DFT results

When CeOsPN (space group P4/nmm) is calculated with GGA-PBEsol, the phonon-limited resistivity at 300 K is 29 μΩ cm.

We ran G0W0@r2SCAN on Mg2ScNbO6 (space group R3) (start: r²SCAN) and found that its least direct gap by G0W0 from r2SCAN is 6.22 eV and its excess of the least direct gap over the band gap by G0W0 from r2SCAN is 0.13 eV.

We ran HSE06+D3, of the electrons alone, at long wavelengths on SnSi (space group P63mc) and found that its birefringence is 0.125 and its refractive index is 3.560.

We ran r²SCAN on AgAu2 (space group I4/mmm) and found that its magnetic moment is 0.0 μB per atom.